Simulation summary

Formula; Space group; Theory; Remark; Energy relative to the composition-weighted average of BeS and CuS in their F-43m forms [meV/atom]
tetragonal CuBeS2; P-4m2; MACE-MPA-0 (machine-learned potential); doubtful: the cell and its end members may not have kept one structure; 67.61
cubic CuBe3S4; P-43m; hybrid DFT (HSE06); doubtful: it includes the strain energy of another functional's geometry; 88.50